compound, symmetry, system, method, remark, result
monoclinic gallium(III) oxide, -, "calcium-vacancy pair (Ca_Ga–V_O), most stable geometry for each charge state", DFT-r2SCAN, its two charges lie on unlike sites or axes; not checked against measurements, "trap level Et − Ev (+/−) 2.11 eV; pressure dependence of the (+1/-1) level above EV, d(ET − EV)/dP -7 meV/GPa; linear pressure coefficient of E_CBM − ε(+1/-1) 52 meV/GPa"
amorphous In-Ga-Zn oxide (In:Ga:Zn = 1:3:6), -, "Zn atom (bonded to 4 O at 1.92 to 2.16 Å), defect-free, quenched sample 5", DFT-r2SCAN, such values missed their lab check; a learned potential made the glass, zinc-67 quadrupolar coupling C_Q 31.7 MHz; η (EFG) 0.20
hydroxylated (0001) surface of α-Al2O3 at a bridging OH coverage of 15.3 nm⁻², -, "band of the symmetric Ru-C stretch of CH bonded to two C and Ru (one mode per cell) at the reacting site after the step O-H* + RuCp2 → O-Ru(C5H5)* + CpH, computational cell 1.4 nm² in area", DFT-PBEsol, the product may have lower forms, mean bond distance of the stretching bonds 2.100 Å
Ti54N36O10 (amorphous), -, quenched from the melt, DFT-PBEsol, one sample is partly crystalline; a learned potential made the glass, density 4.84 g cm⁻³
gaseous InBr2I, -, name: dibromoiodoindium, G0W0@ωB97X-D3(BJ)//ωB97X-D3(BJ), not checked against measurements, "binding energy of occupied level 8, counted from the highest, with levels of like energy grouped 23.9 eV; binding energy of occupied level 9, counted from the highest, with levels of like energy grouped 26.2 eV; binding energy of occupied level 10, counted from the highest, with levels of like energy grouped 26.3 eV"
ZrC (zirconium carbide), Fm-3m, molybdenum interstitial defect, RPBE on r²SCAN geometries, not checked against measurements, E_sol(Mo) vs. bulk Mo 8.21 eV
the gas-phase dissociation CoF(iPr-amd)⁺ → CoF⁺ + iPr-amd, -, "iPr-amd: N,N'-diisopropylacetamidinato", ωB97M-V//ωB97X-D3(BJ), not checked against measurements; a ground state's spin is unsure, energy change on dissociation at 0 K 5.12 eV
reaction TiCpCl3* → TiCpCl2* + Cl* on Al-terminated Al3Ti(110) precovered with 17.1 H per nm², -, slab area 1.4 × 10⁻¹⁴ cm² per cell, harmonic transition-state theory on rev-vdW-DF2, "this method missed its lab check on clean surfaces' barriers; the layer rearranges into a higher form than its reference, and a lower one may exist; the search may have missed a lower arrangement of the layer; any barrier to entering the layer is left out; may be too fast, as any rise to the separated fragments isn't counted", "log10 of the reactive sticking coefficient at 300 °C, neglecting site blocking by the layer 0.0"
MgF2(110), -, "ligand transfer F* + Ga(NMe2)3 → NMe2* + GaF(NMe2)2, which hands NMe2 to a top Mg atom (originally bonded to 5 F), 1.58 nm² cell", rev-vdW-DF2//r²SCAN+rVV10, not checked against measurements, "adsorption energy of the reactant in the initial state, negative when bound -1.87 eV; energy change of reaction, separated reactants to products after desorption 1.74 eV; E(adsorbed products) − E(separated reactants) -0.13 eV; energy to desorb the gaseous product 1.87 eV"
cubic Y2O3, Ia-3, "Zn on Y's site, on the Y site with 6 O neighbours at a mean 2.28 Å, net spin 0 μB at charge -1 and 1 μB at charge -2", DD-r²SCAN, it has rearranged away from the named sites; one charge is never the lowest (negative U); the host itself traps this carrier about as well, trap level Et − Ev (−/2−) 6.32 eV; trap depth Ec − Et (−/2−) 0.49 eV
bare Cu(111) surface, -, "band of the skeletal bend at CH bonded to two C and Cu (2 modes per cell) at the reacting site after the step RuCp2 → Ru(C5H5)* + C5H5*, computational cell 0.9 nm² in area", r²SCAN+rVV10, not checked against measurements; the product may have lower forms, infrared intensity per cell for polarization perpendicular to the surface 0.0 km/mol
"Ru(EtCp)2 adsorbed on bare Si0.5Ge0.5(100), with buckled dimers (p(2×2))", -, "adsorbed without dissociation, 0.82/nm²", HSE06-D3//r²SCAN+rVV10, "the same calculation in r2SCAN+rVV10 missed its lab check; partly dissociated, with a bond stretched by over 18%; one random arrangement of the alloy", "electronic adsorption energy ΔE_ads, exothermic negative -1.82 eV"
low-cristobalite SiO2(101) with 4.9 OCH3 per square nanometre, -, "etch step (*O)3Si(OCH3) + HF(g) + NH3(g) → (*O)2SiF(OCH3) + *OH + NH3(g) (HF breaking the Si-O back bond, with NH3 as the proton's relay), simulation box with 1.63 nm² in-plane area", r²SCAN+rVV10, this method missed its lab check on barriers, activation energy from the adsorbed state 0.90 eV; barrier height relative to the separated reactants -0.28 eV; reverse energy barrier ΔE‡ relative to an intermediate 0.16 eV
bare monoclinic HfO2(001), -, "surface O atom (bonded to H and 2 Hf; 0.2 Å above the adsorbate-free surface's top heavy atom) beside reacted HCOOH (split into CHO2 (on Hf) and H (on O)), coverage 0.95 per nm²", r²SCAN on r²SCAN+rVV10 geometries, "the surface is metastable, as it has a lower form; other products may be lower", ground-state QTAIM charge of O -1.30 e; q_Bader(O) with the core hole (hole charge included) -0.79 e
the reaction Ir(CH2CCH2)(CO)3* → Ir(CO)3* + CH2CCH2* on Ir(111) precovered with 6.2 CH3C per nm², -, 1.61 nm² cell, rev-vdW-DF2, this method missed its lab check on clean surfaces' barriers, "Ea of the reverse step, with the products adsorbed apart as the reference 0.99 eV"
a-GaZnO (Ga:Zn = 5:1), -, "O atom (bonded to 2 Ga and 1 Zn at 1.84 to 1.92 Å), defect-free, melt-quenched sample 4", HSE06 on r²SCAN geometries, such values missed their lab check; a learned potential made the glass, ¹⁷O NMR quadrupolar coupling parameter C_Q 5.98 MHz
adsorbate-free hexagonal La2O3(0001), -, "O atom (bonded to Ru) of intact adsorbed RuO4, adsorption density 0.83 nm⁻²", r²SCAN+rVV10, -, length of the O–Ru bond 1.70 Å; vertical offset Δz from the highest non-H atom of the pre-adsorption surface 3.9 Å
F on O's site in amorphous Ga-Zn oxide (Ga:Zn = 1:1), -, -, DFT-HSE06, "a learned potential made the glass; not checked against measurements; some of its traps are shallow in r2SCAN, and may ionise in a larger cell", "σ[ε(+1/-1)], site-to-site 0.22 eV"
wurtzite GaN, P63mc, "Cd on Ga's site next to Ge on Ga's site, in its lowest form at each charge", DFT-HSE06, not checked against measurements, "change in charged-state formation energy at EF = VBM, q = +1, hydrostatic ΔV/V = -1.5% 141 meV; change in charged-state formation energy at EF = VBM, q = +1, hydrostatic ΔV/V = +1.5% -138 meV; change in defect formation energy at -2% biaxial strain in the (001) plane for charge state +1, with the Fermi level at the VBM 293 meV; change in defect formation energy at +2% biaxial strain in the (001) plane for charge state +1, with the Fermi level at the VBM -194 meV; change in defect formation energy at -1% strain under uniaxial stress along [100] for charge state +1, most favorable orientation, Fermi level at the VBM 56 meV; change in defect formation energy at +1% strain under uniaxial stress along [100] for charge state +1, most favorable orientation, Fermi level at the VBM -52 meV"
the aqueous cleavage of the Si-O bond of SiF3-OSi(OH)F2 (a cluster model of SiO2) by water (helped by H3PO4), -, "3 further explicit waters, etchant at 1 mol/L, an alternative to the lowest path found, associative path", ωB97M-V/SMD//B3LYP-D4, "this method missed its lab check; rough, as a constrained structure stands in for a saddle", ΔG‡ at 25 °C (maximum rise in G from the reactants or any prior minimum) 51.1 kJ/mol
"SiHCl3* dissociation to SiCl3* + H* over Si-precovered, Si-terminated tetragonal WSi2(112) (14.5 adatoms/nm²)", -, slab area 1.24 × 10⁻¹⁴ cm² per cell, harmonic transition-state theory on RPBE//rev-vdW-DF2, "an adsorbed state may be short-lived; the search may have missed a lower arrangement of the layer; the reactant is unbound in this method, so this means little", log₁₀ of the forward rate constant kf (s⁻¹) at 200 °C 6.0; log₁₀ of the forward rate constant kf (s⁻¹) at 300 °C 7.1; log₁₀ of the forward rate constant kf (s⁻¹) at 400 °C 7.8
"aqueous cleavage of the Si-O bond of Si-OH at a corner of the cube Si8O12, whose other corners bear H (a cluster model of SiO2) by water (helped by H3PO4)", -, "extra explicit waters: 3, etchant: 1 M, mechanism: associative", ωB97M-V/SMD//B3LYP-D4, this method missed its lab check; the change with temperature is unreliable, ΔG‡ at 80 °C (maximum rise in G from the reactants or any prior minimum) 98.6 kJ/mol; per-bond log10 TST rate (rate in s⁻¹) for 1 M etchant at T = 80 °C -1.7; ΔG‡ at 160 °C (maximum rise in G from the reactants or any prior minimum) 117.3 kJ/mol; per-bond log10 TST rate (rate in s⁻¹) for 1 M etchant at T = 160 °C -1.2
Ru(cymene)(tmm) adsorbed on Ru(0001) precovered with 7.5 NH per nm², -, "1.59 nm² cell, cymene: p-cymene, tmm: trimethylenemethane", rev-vdW-DF2, the layer has a lower arrangement that the search missed, max. Ru-C bond length (adsorbate) 2.25 Å; longest intra-adsorbate C-C bond length 1.54 Å
"atomic O on Mo3Si(110), Si termination, precovered by 17.7 Si per nm²", -, slab area 1.35 × 10⁻¹⁴ cm² per cell, rev-vdW-DF2, the search may have missed a lower arrangement of the layer, "shortest O-Si distance (adsorbate O, surface Si) 1.69 Å"